Simulation summary

With optB88-vdW//rev-vdW-DF2, we obtain for cyclo[C(CHCH<sub>2</sub>)CCCHCH]* → cyclo[C(CHCH)CCCHCH]* + H* on Ru(10-15) (remark: the same calculation in rev-vdW-DF2 missed its lab check) an activation barrier from the adsorbed reactant of 0.69 eV. Calculations on the elementary step BHBr* + * → BBr* + H* on Mo(321) with rev-vdW-DF2 (remark: this method missed its lab check; the barrier may be too low, as DFT didn't follow the whole path) yield an activation barrier from the adsorbed reactant of 0.41 eV.